When Sb replacing Bi (Sb_Bi) in trigonal Bi2FeZr6 [P31m, trigonal] (site fraction 1/6) is calculated with OFR2 (remark: doubtful: it includes the strain energy of another functional's geometry), the substitution energy E_sub is -0.86 eV.
We ran PET-MAD-S 1.6 (machine-learned potential) on Cd replacing In (Cd_In) in orthorhombic InAg2Mg8 [Imm2, orthorhombic] (site fraction 1/4) and found that its substitution energy E_sub is 0.17 eV.
We ran rVV10 on Ti substituting for Se (site 3 of 3) in ZrSe3 [P21/m] (1 in 24) (remark: doubtful) and found that its substitution energy E_sub is 2.22 eV.
When Mn replacing Co (Mn_Co) in tetragonal CoIrMo2 [P4/mmm, tetragonal] (site fraction 1/8) is calculated with r²SCAN+rVV10, the substitution energy E_sub is 0.34 eV.
When In replacing Ge (In_Ge) (site 2 of 2) in monoclinic Ge2Si3C3 [Pm, monoclinic] (site fraction 1/8) is calculated with r²SCAN+SOC (remark: doubtful: it includes the strain energy of another functional's geometry), the substitution energy E_sub is -0.28 eV.
When W replacing Ti (W_Ti) (12-fold site) in tetragonal Ga2Ti6C [P4/mmm, tetragonal] (site fraction 1/24) is calculated with PET-MAD-S 1.6 (machine-learned potential), the substitution energy E_sub is 0.65 eV.
We ran DFT (LDA) on Si replacing In (Si_In) (site 4 of 4) in monoclinic ordered Sc0.2In0.8N [Cm, monoclinic] (site fraction 1/12) (remark: doubtful: it includes the strain energy of another functional's geometry) and found that its substitution energy E_sub is -2.40 eV.
We ran PET-OMat-S (machine-learned potential) on Cd substituting for Ge in Fe2CoGe [F-43m] (1 in 8) and found that its substitution energy E_sub is 2.02 eV.